DFT results

formula & space group & system & theory & volume [Å³ per atom] \\
\hline
Ba$_2$TiSnO$_6$ & P4/mmm & -1% (110) biaxial strain & MACE-MPA-0 (machine-learned potential) & 13.7 \\